{"formula": "the fifth transition state in the aqueous cleavage of the Si-N bond of Si(NH2)3-NHSiH3 (a cluster model of silicon nitride) by water (helped by H3PO4)", "case": "3 further explicit waters, etchant at 1 mol/L, associative path; at this point: Si-N breaks", "xc": "B3LYP-D4/C-PCM", "length of the Si–N bond to the leaving group [Å]": 3.129, "imag. freq. (abs. value) [cm^-1]": 68}
{"formula": "wurtzite (B4) ZnO with a bare (10-10) surface", "case": "W atom (in F5W; bonded to 5 F, and to O of the surface) of the adsorbed product of the step WF6 → WF5* + F*, adsorbate coverage of 0.75 per nm²", "xc": "r2SCAN ΔSCF on r2SCAN+rVV10 geometries", "remark": "not checked against measurements; the product may have lower forms; less sure for a transition metal in a compound", "initial-state part of BE(W 4f7/2) − BE(4f7/2 of W bonded to 6 F in WF₆ gas) [eV]": -1.23}
{"formula": "WC", "sg": "P-6m2", "case": "Cd on C's site", "xc": "optB86b-vdW on r2SCAN geometries", "remark": "not checked against measurements", "heat of solution of cadmium (references: bulk Cd, diamond-phase carbon) [eV]": 10.94}
{"formula": "reaction Ni(Me-amd)2(g) + 4 SiH3Cl(g) → NiSi2(s) + 2 CH3NC(CH3)NCH2(g) + 2 SiCl2(g) + 7 H2(g)", "case": "Me-amd: N,N'-dimethylacetamidinate", "xc": "ωB97M-V with measured sublimation enthalpies and rev-vdW-DF2's formation energy of the solid", "remark": "this method missed its lab check", "298 K reaction enthalpy [eV]": 2.77}
{"formula": "reaction CuI* + Al* → AlI* + Cu* on Cu(111)", "xc": "harmonic transition-state theory on rev-vdW-DF2", "remark": "this method missed its lab check on barriers; the saddle is only one stage's, and another may be higher; a lower minimum lies just before the saddle; DFT didn't follow the whole path", "log10 of the forward rate constant in s⁻¹ at 200 °C, per site at unit coverages": 13.0, "log10 of the forward rate constant in s⁻¹ at 300 °C, per site at unit coverages": 13.0, "log10 of the forward rate constant in s⁻¹ at 400 °C, per site at unit coverages": 12.9}
{"formula": "cubic SiC (carborundum)", "sg": "F-43m", "case": "(100) cleavage, cleavage between adjacent Si and C planes spaced 1.09 Å apart", "xc": "DFT (r2SCAN)", "remark": "on a k-mesh that may miss the band edges", "calculated band gap at a rigid opening of 1.05 Å [eV]": 0.00, "calculated band gap at a rigid opening of 1.4 Å [eV]": 0.00, "calculated band gap at a rigid opening of 1.9 Å [eV]": 0.00, "calculated band gap at a rigid opening of 2.6 Å [eV]": 0.00, "calculated band gap at a rigid opening of 3.6 Å [eV]": 0.00}
{"formula": "OH on an AlN(0001) slab with 75% as many F as top Al atoms", "case": "associative (non-dissociative) adsorption at 1.00 nm⁻²", "xc": "r2SCAN+rVV10", "remark": "the slab has an unscreened polarization field; a bond of the surface opens", "net atoms-in-molecules (Bader) charge on the adsorbate [e]": -0.86, "adsorbate-induced shift of the vacuum level [eV]": -0.47, "size of the Hirshfeld-partitioned spin moment on the adsorbed species [Bohr magnetons]": 0.00}
{"formula": "polar o-ZrO₂ with 6.25% of the cations replaced by La and 1.56% of the O sites left vacant as compensation", "case": "polar-phase (001) in-plane lattice, ε_∥ = -1%, this phase in its lowest-energy epitaxial orientation, single quasirandom Zr₃₀La₂O₆₃ supercell", "xc": "r2SCAN+rVV10", "remark": "not checked against measurements", "energy relative to the polar o-phase (Pca2_1) film [meV per formula unit]": 0.0}
{"formula": "near-interface N_Si in SiO₂/4H-SiC (polar faces)", "case": "4H-SiC(000-1)/SiO₂, C face, interface 2, 0.6 Å inside the SiC, site coordination 4 C", "xc": "hybrid DFT (HSE06)", "remark": "one site in one model; includes a wider rearrangement of the stack; this method missed its lab check", "effective correlation energy U_eff at charge state 0 [eV]": 0.69, "effective correlation energy U_eff at charge state -1 [eV]": 1.80, "effective correlation energy U_eff at charge state -2 [eV]": -0.31}
{"formula": "beta-trisilicon tetranitride", "case": "Si_N-Mg_Si pair, 0 charge state, spin-1/2, at the N site with 3 Si neighbors at an average distance of 1.73 Å, near-Cs symmetry", "xc": "DD-PBE0 on HSE06 geometries", "summed spin population Σρ(Mg) [electrons]": 0.13, "summed spin population Σρ(N) [electrons]": 0.28, "summed spin population Σρ(Si) [electrons]": 0.59}
{"formula": "N on O's site in amorphous Ga-Zn oxide (Ga:Zn = 2:1)", "xc": "HISS", "remark": "a learned potential made the glass; not checked against measurements, and a related check on crystals missed", "SD of the (+1/-1) CTL over sites [eV]": 0.22, "site-to-site spread (1σ) in the (+1/-1) defect level position above E_v [eV]": 0.29}
{"formula": "NH₂/H-terminated Si(100)-(2×1) (one of each per dimer, all NH₂ on the same side of the dimer row)", "case": "surface Si atom (bonded to N and 2 Si, and to N of the adsorbate; 1.2 Å below the adsorbate-free surface's top heavy atom) beside reacted NF3 (split into N (on Si) and 3 × F (on Si)), adsorbate coverage of 0.85 per nm²", "xc": "PBEsol ΔSCF on r2SCAN+rVV10 geometries", "remark": "other products may be lower", "binding energy E_b of the silicon 2p3/2 level with respect to the vacuum level of the surface without adsorbates (calibrated to one measured line) [eV]": 104.51, "Si 2p3/2 core-level shift with respect to the substrate line [eV]": 1.13}
{"formula": "α-cristobalite SiO₂(101) at a hydroxyl coverage of 4.9 nm⁻² (one OH per silanol Si)", "case": "reaction O-Mg(C5H5)* + H2O2 → O-Mg(OOH)* + CpH (co-reactant's ligand exchange; following O-H* + MgCp2 → O-Mg(C5H5)* + CpH; the grafted Mg is bonded to one O and one OH of the surface), A_cell = 1.63 nm²", "xc": "HSE06-D3(BJ)//r2SCAN+rVV10", "slab ε_LUMO referenced to the vacuum level (after the step, any evolved gas removed) [eV]": -1.66}
{"formula": "interstitial O near the interface of amorphous HfO2 on amorphous In3GaZn2O8", "case": "5.4 Å into the amorphous In3GaZn2O8 from interface 2, bonded to 2 O at charge +2, bonded to 2 In + 1 Zn at charge -2", "xc": "hybrid DFT (HSE06)", "remark": "one site in one model; the defect moves or rebonds away from this site; its depth differs with its charge; this method missed its lab check", "isotropic O-17 hyperfine coupling constant of the atom with the largest spin density, charge state -1 [MHz]": -27.2}
{"formula": "cubic AuAl₂ (gold dialuminide)", "sg": "Fm-3m", "case": "freestanding 1.06 nm (110) film, 5-layer slab at 300 K, current in the [001] direction", "xc": "DFT (r2SCAN)", "remark": "not checked against measurements", "ballistic conductance per width G/W at -0.2 eV relative to the Fermi level [G₀/nm]": 9.99, "ballistic conductance per width G/W at -0.1 eV relative to the Fermi level [G₀/nm]": 9.51, "ballistic conductance per width G/W at +0.1 eV relative to the Fermi level [G₀/nm]": 8.28, "ballistic conductance per width G/W at +0.2 eV relative to the Fermi level [G₀/nm]": 7.77}
{"formula": "migration of the complex of substitutional Ru and a vacancy on Al sites along the Σ3 (112) symmetric tilt grain boundary about [1-10] in CsCl-structured RhAl", "xc": "DFT (r2SCAN)", "remark": "not checked against measurements; the defect's lowest form includes an antisite, and might come apart; a path might leave an antisite behind; not relaxed in its magnetic state; a lower path may exist", "excess migration barrier over bulk for the easiest direction [eV]": -0.37, "migration barrier in the easiest direction minus the bulk's, plus the segregation energy [eV]": -1.35}
{"formula": "wurtzite gallium mononitride", "sg": "P6₃mc", "case": "V_Ga-Zn_Ga pair, charge -1, spin 3/2, about C1 symmetry, nucleus: N with 3 Ga at 1.93 Å, 3.6 Å from the atom with the most spin", "xc": "DD-PBE0 on HSE06 geometries", "¹⁴N isotropic hyperfine coupling constant [MHz]": 10.8, "nitrogen-14 anisotropic hyperfine parameter (A∥ − a)/2 [MHz]": 12.2, "e²Qq/h (¹⁴N) [MHz]": 3.84, "net unpaired spin inside the atomic Voronoi polyhedron [electrons]": 0.798}
{"formula": "reaction Al(CH3)3* → Al(CH3)2* + CH3* on Al-terminated RuAl(100) precovered with 2.5 (EtCp) per nm²", "case": "slab cell with a surface area of 1.61 nm²", "xc": "r2SCAN+rVV10//rev-vdW-DF2", "remark": "this method puts whole depositions too far uphill; the layer rearranges into a higher form than its reference, and a lower one may exist; an adsorbed state may be short-lived; the search may have missed a lower arrangement of the layer", "reaction energy for separately adsorbed reactants and products [eV]": 0.65}
{"formula": "F_O in amorphous Ga-Zn oxide (Ga:Zn = 5:1)", "case": "O site, first coordination shell in the undefected structure: 3 Ga at 1.85, 1.86, 1.96 Å", "xc": "DD-PBE0", "remark": "a learned potential made the glass; not checked against measurements; one site in one model; one of its charges may have a lower form; may include the glass's own relaxation; includes a lasting rearrangement of the glass", "E_c − ε(1+/1-) [eV]": 0.19}
{"formula": "hafnon (hafnium(IV) silicate)", "case": "Sb_Hf defect, charge 0, spin 1/2, about D2d symmetry, nucleus: O with 1 Si at 1.63 Å, 1 Sb at 2.15 Å and 1 Hf at 2.23 Å, 2.15 Å from the atom with the most spin, mean of 4 alike", "xc": "r2SCAN on HSE06 geometries", "remark": "this charge is never the stable one", "net unpaired spin inside the atomic Voronoi polyhedron [electrons]": 0.085}
{"formula": "capacitor at V = 0 (film: wurtzite Al₀.₈₆Sc₀.₁₄N (0001), both electrodes: NbN (111) with Nb termination)", "case": "8 cation layers thick, ordered alloy with minority cations in zigzag chains, rock-salt NbN strained to match the film, abrupt interfaces, single domain", "xc": "r2SCAN+rVV10", "remark": "not checked against measurements", "P_⊥(mid-film)/P_⊥(bulk) [%]": 103}
{"formula": "W in place of one N atom 2.1 Å below the TiN(100) surface", "case": "W relaxes off the site", "xc": "r2SCAN+rVV10 on rescaled rev-vdW-DF2 geometries", "remark": "the same calculation in rev-vdW-DF2 missed its lab check on pure metals; run without spin, though it may be magnetic; metastable, as a structure with a displaced host atom lies over 1 eV lower", "energy to substitute W for N, with W from W(s) and N released as gaseous NH₃ minus 3/2 H₂ [eV]": 11.85, "E_seg (vs. equivalent site 4.3 Å deep, negative when this site is preferred) [eV]": 0.29}
{"formula": "bare GaAs (110) substrate", "case": "Xe atom (no bond to the surface) of reacted XeF2 (split into Xe (with no bond to the surface), F (on Ga) and F (on As)), adsorbate coverage of 0.74 per nm²", "xc": "HSE06 ΔSCF on r2SCAN+rVV10 geometries", "remark": "not checked against measurements; other products may be lower", "shift in Xe 3d5/2 core ionisation energy relative to xenon attached to 2 F in XeF₂ gas [eV]": -4.69}
{"formula": "the reactant complex of the gas-phase protolysis TaH3Cp2 + CH3C(O)OH → TaH3(CH3C(O)O)Cp + CpH", "case": "singlet", "xc": "ωB97X-D3(BJ)", "ΔS with respect to the free reactants at 298 K and 1 bar [J/(mol K)]": -158.7, "Hirshfeld partial charge summed over the first reactant's atoms [e]": 0.05}
{"formula": "the reaction SiH3I* → SiH2I* + H* on Si-terminated Mo5Si3(110)", "xc": "optB88-vdW//rev-vdW-DF2", "remark": "not checked against measurements", "reaction energy for separately adsorbed reactants and products [eV]": -0.82}
{"formula": "tetragonal strontium titanium trioxide", "case": "Au_Ti defect, charge -2, spin 1/2, about C1 symmetry, nucleus: Au with 6 O at 2.09 to 2.33 Å, part of the defect and with the most spin", "xc": "r2SCAN on HSE06 geometries", "remark": "this charge is never the stable one; some of the distortion may be the host's own", "net unpaired spin inside the atomic Voronoi polyhedron [electrons]": 0.515}
{"formula": "gaseous SiCpH3", "case": "name: (cyclopentadienyl)silane", "xc": "G0W0@ωB97X-D3(BJ)//ωB97X-D3(BJ)", "remark": "not checked against measurements", "electron binding energy of occupied level 14, numbered downward from the highest with degenerate levels taken together [eV]": 22.5, "electron binding energy of occupied level 15, numbered downward from the highest with degenerate levels taken together [eV]": 22.6, "electron binding energy of occupied level 16, numbered downward from the highest with degenerate levels taken together [eV]": 26.7}
{"formula": "amorphous mixed oxide of indium, gallium and zinc in the atomic proportions 2:1:3", "case": "O atom (bonded to 2 In and 2 Zn; 3.27 Å from the defect) at an O vacancy (charge 0; the missing O was bonded to 3 In and 1 Zn; nearest metals Zn at 1.9 Å, In at 1.9 Å, In at 2.1 Å, In at 2.3 Å and Ga at 3.3 Å)", "xc": "HSE06 on r2SCAN geometries", "remark": "such values missed their lab check; a learned potential made the glass", "¹⁷O C_Q [MHz]": 1.14}
{"formula": "intermediate of the gas-phase ligand exchange Rh(C2H4)2(acac) + AlCl3 → Rh(C2H4)2Cl + Al(acac)Cl2", "case": "singlet, with both the old and the new bonds; acac: acetylacetonate", "xc": "ωB97X-D3(BJ)", "rhodium–oxygen distance for the bond that the reaction cleaves [Å]": 2.18, "Mayer bond order (MBO) of the Rh–O bond cleaved during the reaction": 0.11, "aluminum–chlorine distance for the bond that the reaction cleaves [Å]": 2.41, "Mayer bond order (MBO) of the Al–Cl bond cleaved during the reaction": 0.50, "Rh–Cl separation for the bond created by the reaction [Å]": 2.36, "Mayer bond order of the new Rh–Cl bond made by the reaction": 0.62}
{"formula": "the aqueous oxidation of the Zn-Te bond of Zn(OH)(H2O)2-TeH (a cluster model of ZnTe) by Br2", "case": "3 further explicit waters, etchant at 1 mol/L, multistep oxidation", "xc": "ωB97M-V/SMD//B3LYP-D4", "remark": "this method missed its lab check; includes the metal's uptake of water; the metal may hold too few waters", "ΔE_el(separated reactants → reactant complex) [kJ mol⁻¹]": -68.0, "electronic energy of the first saddle point (Te–Br bond formation) measured from the separated reactants [kJ mol⁻¹]": -63.3, "electronic energy of the first intermediate relative to the separated reactants (with the bond whole and no new group other than water on the metal) [kJ/mol]": -160.8, "electronic energy of the second intermediate relative to the separated reactants (with the bond whole and no new group other than water on the metal after the oxidant has split) [kJ/mol]": -194.3, "electronic energy of the third intermediate relative to the separated reactants (with the bond whole and no new group other than water on the metal after the oxidant has split) [kJ/mol]": -244.3}
{"formula": "a free-standing (101) film of 6 cation layers cut from rutile (P42/mnm) GeO2", "case": "2×1 cell, with 2 × (O replaced by 2 F) on each face per 46 Å² cell", "xc": "r2SCAN+rVV10", "remark": "the same calculation in HSE06 missed its lab check; the k-mesh can miss a band edge", "ionisation potential from the bulk valence band maximum averaged over the two faces [eV]": 9.12}
{"formula": "W(NtBu)2(NMe2)2 adsorbed on W(110), with half a layer of O in threefold hollows (2×1)", "case": "associative (non-dissociative) adsorption at 0.59 nm⁻²", "xc": "rev-vdW-DF2", "shortest W_ads–O_surf bond distance [Å]": 2.27}